crystal  symmetry  functional  surface energy per unit area [J/m2]
Zr<sub>3</sub>TaSi<sub>2</sub>(001)  Fmm2  DFT-r2SCAN  2.47